We ran HSE06 on r²SCAN+rVV10 geometries on an AbA BcB CaC AbA BcB CaC homostructure of 6 MoS₂ layers (sites lettered from the bottom, anions in capitals) (remark: not checked against measurements) and found that its average electrostatic potential at the atoms of layer 2 relative to those of layer 1 (layers numbered from the bottom) is -43.1 mV, its average electrostatic potential at the atoms of layer 3 relative to those of layer 2 (layers numbered from the bottom) is -51.3 mV, its average electrostatic potential at the atoms of layer 4 relative to those of layer 3 (layers numbered from the bottom) is -51.8 mV, its average electrostatic potential at the atoms of layer 5 relative to those of layer 4 (layers numbered from the bottom) is -51.7 mV and its average electrostatic potential at the atoms of layer 6 relative to those of layer 5 (layers numbered from the bottom) is -56.7 mV.
We ran LAK on r²SCAN geometries on an In atom (bonded to 5 O at 2.05 to 2.17 Å) in amorphous In-Ga-Zn-O (In:Ga:Zn = 3:1:1) (defect-free, quenched sample 1) (remark: such values missed their lab check, which had only other elements; a learned potential made the glass) and found that its ¹¹⁵In quadrupolar coupling constant C_Q is 153 MHz.
We ran a collision-limit estimate on CCSD(T)//PBE0-D3(BJ) on the gas-phase reaction MoCl5(NH2Me) → MoCl5 + MeNH2 (remark: not checked against measurements) and found that its log10 of the upper-bound first-order rate constant (s⁻¹) in the high-pressure limit at 200 °C is 4.8, its log10 of the upper-bound first-order rate constant (s⁻¹) in the high-pressure limit at 300 °C is 7.2 and its log10 of the upper-bound first-order rate constant (s⁻¹) in the high-pressure limit at 400 °C is 8.8.
When the gas-phase dissociative ionization e⁻ + GaMe2(NiPr2) → GaMe2 + NiPr2⁺ (rearranged) + 2 e⁻ is calculated with B2GP-PLYP-D3(BJ)//ωB97X-D3(BJ) (remark: not checked against measurements), the thermochemical threshold E_th(0 K) is 8.49 eV.
We ran CCSD(T)//ωB97X-D3(BJ) on the electron-induced dipolar dissociation of gaseous SiCl₃ into Cl⁻ and SiCl₂⁺ (remark: not checked against measurements) and found that its thermochemical threshold E_th(0 K) is 8.87 eV.
We ran HSE06 on r²SCAN geometries on Si-doped GaAs (F-43m, 6.25% of As sites substituted, 1.4×10²¹ cm⁻³) (periodic array of neutral dopants, at the undoped r2SCAN lattice, no spin-orbit coupling) (remark: not checked against measurements) and found that its energy of the L-point electron valley measured from the conduction-band edge, without doping is 0.414 eV and its Δ(E_L − E_c) of the L conduction valley on doping is -0.080 eV.
We ran RPBE at r²SCAN's lattice on Si-site As adjacent to Si-site C (As(Si)–C(Si)) in alpha-quartz silicon(IV) oxide (charge +1, C1 symmetry) and found that its mean C–O distance (defect C to 3 O neighbours) is 1.298 angstrom.
When gaseous BBrI (name: bromoiodoboron) is calculated with ωB97X-D3(BJ), the Hirshfeld charge q(B) is 0.01 e, the Hirshfeld charge q(Br) is -0.01 e, the Hirshfeld charge q(I) is 0.01 e, the Hirshfeld spin density on B is 0.70, the Hirshfeld spin density on Br is 0.14 and the Hirshfeld spin density on I is 0.16.
When the reaction Hf(NEtMe)4 → Hf(NEtMe)3* + NEtMe* (with further changes of bonds; Hf(NEtMe)4 = tetrakis(ethylmethylamido)hafnium) on clean (001) surface of C54-type TiSi₂ (1.57 nm² cell) is calculated with r²SCAN+rVV10 (remark: other bonds change too; the saddle may be that of another motion; the slab has a lower form), the Hf–N separation at the saddle point for the bond that breaks is 3.68 angstrom and the lower bound on the imaginary frequency of the transition state is 189 cm-1.
We ran PBEsol on r²SCAN geometries on Al substituting for Zn at the I2 intrinsic stacking fault on (0001) in zinc monoxide (ZnO) in P6₃mc, #186 (charge +1) (remark: not checked against measurements) and found that its dopant segregation energy at the site closest to the fault plane, taken from the side of the polar fault with the lower dopant energy, negative values meaning segregation is favored is 0.122 eV and its dopant segregation energy at the most favorable site near the fault, taken from the side of the polar fault with the lower dopant energy, negative values meaning segregation is favored is 0.009 eV.
When the Ge(SiH₃)(OH)₂-SiH₃ cluster model of SiGe at the first transition state of germanium–silicon bond scission by HF₂⁻ in water (no further explicit waters, etchant at 1 mol/L, associative path; at this point: Ge-F forms) is calculated with B3LYP-D4/C-PCM, the Ge-Si bond distance (bond to the leaving group) is 2.400 angstrom, the imaginary frequency (absolute value) is 70 cm-1, the incipient Ge–F bond length is 2.692 angstrom and the angle of the bond being formed to the leaving-group bond is 79 °.
We ran LC-ωPBE-D3(BJ)/SMD//B3LYP-D4 on the aqueous cleavage of the Si-N bond of Si(OH)2-NH in the ring Si(OH)2NH(SiH2NH)2 (a cluster model of silicon nitride) by water (3 further explicit waters, in pure water, direct path with no adduct) (remark: this method missed its lab check; ωB97M-V's Si-N barriers are far below those from measured etch rates) and found that its maximum Gibbs energy rise from the reactants or any minimum to a later transition state at 25 °C is 94.7 kJ mol⁻¹ and its log10 k (Eyring, per bond, k in s⁻¹, 25 °C, pure water) is -3.8.